PBE0-D3(BJ)//ωB97X-D3(BJ) run on gas-phase dissociative ionization e⁻ + SiEt4 → SiEt3⁺ + C2H5 + 2 e⁻ (remark: not checked against measurements) finished: Eth (thermochemical, 0 K) = 9.59 eV
HSE06 hybrid DFT run on beta-ZrSi (space group Cmcm), r2SCAN-optimized geometry with lattice parameters c < a < b finished: ρλ along the a axis at constant λ = 26.7 ×10⁻¹⁶ Ω m², b-axis ρ₀λ figure of merit in the constant-mean-free-path approximation = 24.2 ×10⁻¹⁶ Ω m², (ρ₀λ)_c, constant mean free path = 21.3 ×10⁻¹⁶ Ω m², ρ×λ figure of merit (constant mean free path, from the isotropic average of the conductivity tensor) = 23.9 ×10⁻¹⁶ Ω m²
r2SCAN ΔSCF on r2SCAN+rVV10 geometries run on bare CoSi2(111), ending in a Si-Co-Si trilayer, N atom (bonded to 2 C and Ta, and to Si of the surface) of intact adsorbed Ta(NMe2)5, coverage 0.91 per nm² (remark: not checked against measurements; at best metastable, as a reacted form is lower) finished: core-level N 1s binding-energy shift (relative to N bonded to 2 C and Ta in gaseous Ta(NMe2)5, 1.45, 1.45 and 2.04 Å from its heavy neighbours, after adding the adsorbate-free surface's work function) = 1.45 eV, initial-state part of the N 1s shift (relative to N bonded to 2 C and Ta in gaseous Ta(NMe2)5, 1.45, 1.45 and 2.04 Å from its heavy neighbours, after adding the adsorbate-free surface's work function) = 3.42 eV, final-state (screening) part of the N 1s shift (relative to N bonded to 2 C and Ta in gaseous Ta(NMe2)5, 1.45, 1.45 and 2.04 Å from its heavy neighbours, after adding the adsorbate-free surface's work function) = -1.97 eV
RPBE//rev-vdW-DF2 run on reaction Ru(chd)(CO)3* → Ru(cyclo[CH2CHCHCHCHCH])(CO)3* + H* on Al-terminated RuAl(100), chd: 1,3-cyclohexadiene (remark: this method puts whole depositions too far uphill; an adsorbed state has a lower form, perhaps behind a barrier) finished: surface reaction energy ΔE, each adsorbate in its own cell = -0.32 eV
PBE0-D3(BJ)//ωB97X-D3(BJ) run on the gas-phase ion-pair formation e⁻ + CdI2 → CdI⁺ + I⁻ + e⁻ (remark: not checked against measurements) finished: Eth (thermochemical, 0 K) = 8.03 eV
RPBE//r2SCAN+rVV10 run on F-terminated Si(100)-(2×1), one F per dimer atom, etch step (*Si)2(*SiF)Si• + C2F6(g) → (*Si)2(*SiF)SiF + CF3(CF2)(g) (the dangling bond taking F from C2F6), 1.18 nm^2 surface supercell (remark: not checked against measurements) finished: E_ads before reaction (negative = bound) = 0.26 eV, net reaction energy including product desorption, relative to the separated reactants = -0.38 eV, energy of the adsorbed products relative to the separated reactants, before desorption = -0.13 eV, product desorption energy = -0.25 eV
rev-vdW-DF2 with HSE06 band edges run on alpha-NbO2 (space group I41/a), H on O's site, on the 16f site with 3 Nb neighbours at a mean 2.04 Å, with the pure elements as reservoirs (remark: a lower state may be missing; not checked against measurements) finished: formation energy with the Fermi level at midgap = 4.39 eV, preferred defect charge q with the electron chemical potential at mid-gap = 1 e
DFT (PBEsol) run on Ru (space group P63/mmc), adsorbed atomic F on the (0001) surface, unreconstructed, with the B step (close-packed, with a triangular microfacet), on the vicinal (01-19) surface with terraces 10.5 Å wide on average, between A and B steps in turn, one F per 8.1 Å of step, with F in the terrace's middle, bonded to 1 Ru of the terrace (remark: not checked against measurements; on a coarse k-mesh; may be a saddle) finished: relative energy ΔE with respect to the preferred site in the middle of the terrace = 0.20 eV
r2SCAN+rVV10 run on polar orthorhombic (Pca21) ZrO2 with Sn on 18.8% of the cation sites, stress-free, one quasi-random Zr26Sn6O64 cell, uniform polarization reversal through the tetragonal structure (remark: this method missed its lab check; real films switch at far lower fields) finished: Ec (intrinsic, max. path slope, forward) = 11.2 MV/cm, backward intrinsic coercive field (maximum-slope estimate from the switching path) = 8.2 MV/cm
r2SCAN+rVV10 run on SiH3(NMe2) adsorbed on bare θ-TaN(0001), ending in Ta, undissociated, 1.12 molecules/nm² (remark: the surface is metastable, as it has a lower form; at best metastable, as a reacted form is lower in r2SCAN+rVV10) finished: shortest Si(adsorbate)-Ta(surface) bond length = 2.58 Å, shortest N(adsorbate)-Ta(surface) bond length = 2.31 Å, shortest H(adsorbate)-Ta(surface) bond length = 1.88 Å, largest Δd(Si-H) on adsorption = 0.239 Å, largest Δd(Si-N) on adsorption = 0.131 Å, largest Δd(C-N) on adsorption = 0.028 Å
optB86b-vdW on r2SCAN geometries run on cubic TiN (space group Fm3̄m), Ag diffusion via vacancies, Ti sublattice, paired with V_Ti, rich limits at the elemental references or the onset of spontaneous vacancy formation, other compounds not considered (remark: the same calculation in r2SCAN missed its lab check; diffusion in real samples may be far faster) finished: Q with thermal equilibrium vacancies (Ti-rich limit) = 5.85 eV, Q with thermal equilibrium vacancies (N-rich limit) = 3.34 eV
HSE06 on r2SCAN geometries run on amorphous InGaZnO4 of low density (5.53 g/cm³), O atom (bonded to 1 In, 2 Ga and 1 Zn; 3.70 Å from the defect) at interstitial H (charge +1; as a hydroxyl; nearest metals In at 2.6 Å, In at 2.6 Å, In at 2.7 Å, Ga at 2.8 Å and Ga at 2.8 Å) (remark: such values missed their lab check; a learned potential made the glass; includes a lasting rearrangement of the glass) finished: nuclear quadrupole coupling constant C_Q of ¹⁷O = -2.65 MHz
ωB97M-V/SMD//B3LYP-D4 with no outer waters run on aqueous species Al(C₆H₅O₇)(OH)(H₂O)₂⁻, octahedral, singlet, ligand bound by 1 alcohol OH and 2 carboxyl O, protonated at coordinated alcohol O; ligand, in any protonation state: citrate finished: E_HOMO = -9.785 eV, E_LUMO (possibly a diffuse state) = 0.651 eV, solvation free energy (continuum model) = -358.4 kJ mol⁻¹, μ (center-of-mass origin) = 12.29 D
RPBE//rev-vdW-DF2 run on CH₃C(CH₃)N* + O* → CH₃C(CH₂)N* + OH* step on the (111) surface of Mo (remark: not checked against measurements) finished: surface reaction energy ΔE, each adsorbate in its own cell = 0.01 eV
r2SCAN on HSE06 geometries run on polar orthorhombic HfO₂ (space group Pca2₁), Hf-site Al (Al_Hf), charge +1, spin 1, about C1 symmetry, nucleus: Al with 6 O at 1.92 to 2.02 Å, part of the defect, 1.96 Å from the atom with the most spin (remark: a lower, rearranged state exists; the electron may be partly the host's own; the isotropic part lacks core polarization) finished: ²⁷Al isotropic hyperfine coupling constant = -19.5 MHz, ²⁷Al dipolar hyperfine coupling b (A∥ = a_iso + 2b) = -0.30 MHz
rev-vdW-DF2 run on the reaction OSiO* → SiO* + O* on Rh(211) (remark: not checked against measurements) finished: surface reaction energy ΔE, each adsorbate in its own cell = 0.27 eV
BEEF-vdW on rev-vdW-DF2 geometries run on bare anatase TiO2(101), ordered monolayer of the phosphonic acid C11H25O3P (R-PO(OH)2 → RPO3H* + H*, R = undecyl, H* on a surface anion) (remark: not checked against measurements; a small difference, which magnifies errors; at one density or more, protons moved, so the layer isn't quite the equation's product) finished: energy change per molecule added on taking the packing density from 3.45 to 5.17 per nm² (negative if energy is released) = -1.1 eV
HSE06 hybrid DFT run on wurtzite AlN with 33.3% Yb on the cation sublattice, unstressed single-domain crystal, disorder represented by a single Al₃₂Yb₁₆N₄₈ quasirandom cell (remark: not checked against measurements) finished: second-order elastic constant C11 = 275 GPa, second-order elastic constant C12 = 136 GPa, second-order elastic constant C13 = 125 GPa, second-order elastic constant C33 = 224 GPa, second-order elastic constant C44 = 87 GPa
r2SCAN meta-GGA run on F on O's site in amorphous In-Ga oxide (In:Ga = 2:1), charge +1, as a fluoride ion, with F bonded to Ga at 2.10 Å, In at 2.17 Å, In at 2.21 Å (remark: a learned potential made the glass) finished: highest harmonic wavenumber of the defect with the host atoms frozen = 393 1/cm, net charge on that F (Bader partitioning) = -0.81 e
HSE06 on r2SCAN+rVV10 geometries run on (La, Sc)-codoped Pbcn HfO₂ with 3.12% La and 3.12% Sc on the cation sublattice and 1.56% compensating vacancies on the O sublattice, stress-free, Hf₃₀LaScO₆₃ SQS supercell, one configuration (remark: not checked against measurements) finished: calculated band gap (counting any defect levels) = 5.19 eV
TASK on r2SCAN+rVV10 geometries run on a shorted capacitor of wurtzite AlN (0001) between Zr(0001) electrodes, 8 cation planes thick, hcp Zr strained to fit the film, single domain (remark: not checked against measurements; an electrode reconstructed; an interface reacted) finished: out-of-plane electric field Ez inside the film (negative if antiparallel to P) = 3.4 MV/cm
HSE06 ΔSCF on HSE06+D3(BJ) geometries run on amorphous HfO2 on monolayer WSe2, Hf atom (bonded to 6 O at 2.03 to 2.15 Å; 6.0 Å into the amorphous HfO2 from the interface) in a stack (remark: atoms' shifts narrowly missed their lab check; one small model of the interface; the frozen core made Hf's shifts 21% too large in test molecules) finished: Hf 4f core-level shift with respect to the mean binding energy in the a-HfO₂ interior = -0.01 eV
r2SCAN + transition-state theory with a kT/h prefactor run on a regular O atom near the interface of amorphous SiO2 on amorphous InGaZnO4, 2.2 Å into the amorphous InGaZnO4 from interface 2, total charge +1, reaction: O-H → H on another O, sought towards the channel's middle (remark: one path at one site in one model; not checked against measurements) finished: lg(kf/s⁻¹), ZPE-corrected, at 125 °C = 6.5, lg(kf/s⁻¹), ZPE-corrected, at 400 °C = 9.3
r2SCAN-D4//ωB97X-D3(BJ) run on gaseous TMCTS, name: 2,4,6,8-tetramethylcyclotetrasiloxane finished: adiabatic ionization potential = 9.08 eV
PBE0-D3(BJ)/SMD//B3LYP-D4 run on aqueous SiF₃-OSi(OH)₂F + H₃PO₄ reaction (Si–O cleavage, SiO₂ cluster model), 3 additional explicit water molecules, 1 M etchant, associative pathway, not the lowest path found (remark: this method missed its lab check) finished: Gibbs free energy barrier at 25 °C (largest rise from the reactants or any preceding minimum) = 49.1 kJ mol⁻¹
r2SCAN meta-GGA run on O-deficient site (V_O) with added S close to the a-Al₂O₃/a-In₃GaZn₂O₈ interface, at a depth of 0.4 Å in amorphous In₃GaZn₂O₈ from interface 1 (remark: one site in one model; the glass itself may hold the carrier; includes a wider rearrangement of the stack; the same calculation in HSE06 missed its lab check) finished: (+2/0) charge transition level above the VBM of amorphous In₃GaZn₂O₈ = 0.98 eV
transition-state theory on PBEsol run on isolated Ir adatom on two pseudomorphic Rh layers grown on Ir(111) (remark: not checked against measurements; functionals disagree on its spin; the added element's arrangement is assumed) finished: single-path hopping rate in the most favourable direction at 25 °C = 1.2e+06 s⁻¹, single-path hopping rate in the most favourable direction at 100 °C = 2.3e+07 s⁻¹, single-path hopping rate in the most favourable direction at 250 °C = 6.4e+08 s⁻¹, single-path hopping rate in the most favourable direction at 400 °C = 4.1e+09 s⁻¹
r2SCAN meta-GGA run on excess Y atom in non-crystalline Si₃N₄, for q = +3, averaged over cells with only the lowest-energy site of each counted (remark: this method missed its lab check; a learned potential made the glass; the guest binds to a flaw of the glass in some cells) finished: distance between Y and the closest atom = 2.14 Å
rev-vdW-DF2//r2SCAN+rVV10 run on clean W(110), reaction HfCp(NMe2)3 → C11H22HfN3* + H* (by C-H scission; HfCp(NMe2)3 = (cyclopentadienyl)tris(dimethylamido)hafnium) at a full inhibitor layer of acetic acid (bound by AcOH → C2H3O2* + ½ H2; 7.4 per nm²), less one molecule per cell,, simulation cell cross-section 1.48 nm² (remark: not checked against measurements) finished: transition-state energy relative to the separated reactants = 2.15 eV, barrier height measured from the adsorbed state = 2.58 eV, ETS(inhibited) − ETS(uninhibited), each at its best site = 4.82 eV
r2SCAN-D4//ωB97X-D3(BJ) run on reaction WHCl₅(g) → WHCl₄(g) + Cl(g) (remark: not checked against measurements) finished: dissociation energy at 0 K = 2.43 eV
HSE06 ΔSCF on r2SCAN+rVV10 geometries run on SiO₂(101) (α-cristobalite, single SiOH: 4.9 nm⁻²), O atom (in C4H10AlO4; bonded to 2 O) of the adsorbed product of the step O-AlMe(OiPr)* + O3 → O-Al(OiPr)(CH2-OOOH)* (earlier: AlMe2(OiPr) monomer binds at O-H and loses Me as CH4), θ = 0.61 nm⁻² (remark: its lab check passed, but had no case like this; the product may have lower forms; less sure, as electrons probably drifted into a level that the hole pulls down) finished: O 1s core-level binding energy (CLBE, from the surface's pre-adsorption vacuum level, aligned to one measured peak) = 541.44 eV, O 1s binding energy shift relative to the substrate peak = 3.48 eV
ωB97X-D3(BJ) run on gas-phase reaction WF6 + Si(OOH)(OSiH3)3 → W(OOSi(OSiH3)3)F5 + HF, second reactant: a molecular model of a hydroperoxide; surface modeled: silica finished: length of the first reactant's tungsten–fluorine bond undergoing reaction = 1.84 Å, W–F Mayer bond order in the first reactant (reacting bond) = 1.09, q(W) (Hirshfeld, reactant 1) = 0.99 e, separation between the H and O atoms of the second reactant's reacting bond = 0.97 Å, second-reactant Mayer bond order for the H–O bond that undergoes reaction = 0.96